Computed values

a-HfO2 (6.7 OH/nm²), full inhibitor layer of benzoic acid (bound by PhCOOH + OH* → C7H5O2* + H2O), 1.19 nm² slab cell, inhibitor loading 5.0 molecules/nm² by r2SCAN+rVV10 (remark: one patch of a glass that a learned potential made) → highest occupied level of the slab (relative to vacuum) -5.00 eV, lowest unoccupied level of the slab (relative to vacuum) -1.75 eV